| Crystal | Space group | Case | Method | Result |
|---|---|---|---|---|
| ordered Hf0.5Ti0.5O2(100) surface | C2/m | 10.0 Å film | PBEsol | mean distance to the nearest neighbour 1.963 Å; distance between the film's outermost nuclei 8.866 Å; shortest distance between two atoms 1.908 Å |
| LaLuS3(100) surface | P2_1/m | 20.6 Å film | PBE+D3(BJ) | ionization potential 5.50 eV |
| ordered Sn0.25Ge0.25Si0.5O2 | Pm | Ta incorporated on the Sn sublattice (TaSn), 1 in 4 | SevenNet-0 (machine-learned potential) | substitution energy -3.90 eV |
| SrAl2Si2 | P-3m1 | - | PET-OMat-S (machine-learned potential) | formation energy -0.28 eV/atom |